DFT results

beta-Si$_{3}$N$_{4}$ (P6$_{3}$/m, #176), antimony-for-nitrogen substitution (Sb$_\text{N}$), charge state -3, total spin 1/2, N site with CN = 3 (avg. N–Si 1.74 Å), point group ≈ C1
functional: PBEsol on HSE06 geometries
remark: this charge is never the stable one
net unpaired spin on all nitrogen atoms combined: 0.34 electrons
net unpaired spin on all antimony atoms combined: 0.22 electrons
net unpaired spin on all silicon atoms combined: 0.44 electrons

Si, substitutional nitrogen impurity next to a substitutional zinc impurity (N$_\text{Si}$–Zn$_\text{Si}$), Q = 0, S = 1/2, point group ~Cs
functional: r²SCAN on HSE06 geometries
net unpaired spin on all nitrogen atoms combined: 0.01 electrons
net unpaired spin on all silicon atoms combined: 0.89 electrons
net unpaired spin on all zinc atoms combined: 0.10 electrons